According to HISS, vacant O site near the boundary between non-crystalline ZrO2 and non-crystalline Al2O3 (at a depth of 5.2 Å in amorphous Al2O3 from interface 2, 3-fold coordinated by Al) (remark: one site in one model; a metastable level in HSE06; a lower structure may be missing; the same calculation in HSE06 missed its lab check) has a transition level above valence band of amorphous ZrO2 (+2/+1) of 4.68 eV.